First-principles data

crystal & symmetry & system & method & remark & result \\
\hline
Li$_{2}$PdAl & F-43m & substitutional germanium impurity at the aluminum site (GeAl), 1-in-8 replacement & vdW-DF-cx & doubtful & density of electronic states g(E) within roughly 0.4 eV on either side of the Fermi level 0.358 states/eV per atom \\
BaSrPd$_{4}$As$_{4}$ & C2/m & neutral arsenic vacancy (VAs) (site 1 of 2), supercell of 30 atoms & PBE & - & density of electronic states g(E) within roughly 0.4 eV on either side of the Fermi level 0.468 states/eV per atom \\
NbGe$_{2}$ & P3$_{2}$12 & neutral germanium vacancy (VGe), supercell of 27 atoms & PBEsol & doubtful: the average over energy may be far from the value at the Fermi level itself, and can even change the other way & density of electronic states g(E) within roughly 0.4 eV on either side of the Fermi level 0.396 states/eV per atom \\
Ta2NbC3 & P-3m1 & neutral C vacancy (next to 6 Ta), 24-atom cell & PBEsol & - & density of electronic states g(E) within roughly 0.4 eV on either side of the Fermi level 0.358 states/eV per atom \\
Ta2Nb2AsP3 & C2 & - & LDA & - & density of electronic states g(E) within roughly 0.4 eV on either side of the Fermi level 0.222 states/eV per atom \\
Zr2Si3Ge & Pm & - & PBE & - & density of electronic states g(E) within roughly 0.4 eV on either side of the Fermi level 0.257 states/eV per atom \\
Nb$_{2}$InC MAX phase & - & substitutional nitrogen impurity at the carbon site (NC), 1-in-8 replacement & PBEsol & - & density of electronic states g(E) within roughly 0.4 eV on either side of the Fermi level 0.451 states/eV per atom \\
Cr$_{4}$FeCoB$_{4}$ & P4/m & - & PBEsol & - & density of electronic states g(E) within roughly 0.4 eV on either side of the Fermi level 0.888 states/eV per atom; spin polarisation near the Fermi level -7.74 %; maximum site-projected spin moment 1.548 μ_B \\
cubic perovskite BaMoO3 & Pm-3m & N substituting for O, 4.17% N & rev-vdW-DF2 & - & density of electronic states g(E) within roughly 0.4 eV on either side of the Fermi level 0.365 states/eV per atom \\
WV3S4Te4 & P3m1 & - & rVV10 & - & density of electronic states g(E) within roughly 0.4 eV on either side of the Fermi level 0.547 states/eV per atom; spin polarisation near the Fermi level -24.89 %; maximum site-projected spin moment 0.809 μ_B \\
Li2Sr & Fd-3m & - & PBEsol & - & density of electronic states g(E) within roughly 0.4 eV on either side of the Fermi level 0.794 states/eV per atom \\
Li & P-3m1 & substitutional scandium (ScLi), 1-in-72 replacement & r2SCAN & - & density of electronic states g(E) within roughly 0.4 eV on either side of the Fermi level 0.460 states/eV per atom \\
Ti$_{5}$Ge$_{3}$ & P6$_{3}$/mcm & substitutional tantalum impurity at the titanium site (TaTi) (8-fold site), 1-in-20 replacement & r2SCAN+rVV10 & - & density of electronic states g(E) within roughly 0.4 eV on either side of the Fermi level 0.658 states/eV per atom \\
Cu$_{3}$Al & P4/mmm & neutral aluminum vacancy (VAl), supercell of 32 atoms & PBEsol & - & density of electronic states g(E) within roughly 0.4 eV on either side of the Fermi level 0.296 states/eV per atom \\
HfTeSe & P3m1 & - & r2SCAN & - & density of electronic states g(E) within roughly 0.4 eV on either side of the Fermi level 0.160 states/eV per atom \\
Ni$_{6}$AlSi & P4/mmm & - & LDA & doubtful & density of electronic states g(E) within roughly 0.4 eV on either side of the Fermi level 0.697 states/eV per atom \\
TaWS2Se2 & P3m1 & Sb substituting for Se (site 1 of 4), 1 in 12 & PBE+D3(BJ) & doubtful: the average over energy may be far from the value at the Fermi level itself, and can even change the other way & density of electronic states g(E) within roughly 0.4 eV on either side of the Fermi level 0.368 states/eV per atom \\
PtHg4 & Im-3m & - & PBEsol & - & density of electronic states g(E) within roughly 0.4 eV on either side of the Fermi level 0.186 states/eV per atom \\
Mo$_{6}$IrPt & Pm-3 & neutral molybdenum vacancy (VMo), supercell of 32 atoms & PBEsol & - & density of electronic states g(E) within roughly 0.4 eV on either side of the Fermi level 1.032 states/eV per atom \\
ordered W$_{0.6}$Mo$_{0.4}$ & I4/mmm & neutral hydrogen interstitial defect (H$_\text{i}$), supercell of 25 atoms & r2SCAN & doubtful & density of electronic states g(E) within roughly 0.4 eV on either side of the Fermi level 0.505 states/eV per atom \\
C15 HfZn$_{2}$ & Fd-3m & substitutional indium impurity at the zinc site (InZn), 1-in-16 replacement & PBE & - & density of electronic states g(E) within roughly 0.4 eV on either side of the Fermi level 0.880 states/eV per atom \\
YNbB4 & Pmmm & - & PBE & - & density of electronic states g(E) within roughly 0.4 eV on either side of the Fermi level 0.147 states/eV per atom \\
WC-type VN & - & - & PBE & - & density of electronic states g(E) within roughly 0.4 eV on either side of the Fermi level 0.209 states/eV per atom \\
Heusler TiFe$_{2}$Sn & - & substitutional gallium impurity at the tin site (GaSn), 1-in-8 replacement & PBEsol & - & density of electronic states g(E) within roughly 0.4 eV on either side of the Fermi level 0.416 states/eV per atom \\